{"compound": "tetragonal Bi2SbSr4", "space_group": "I-42d", "system": "point defect Ga_Sb, site fraction 1/4", "method": "DFT-HSE06", "mean density of states in a window of roughly ±0.4 eV centred on EF [states/eV per atom]": 0.139}